Ba2TiSnS6 [R-3] | LDA (remark: doubtful: the cell and its end members may not have kept one structure) | energy of mixing from BaSnS3 and BaTiS3 in the R-3c structure 28.89 meV/atom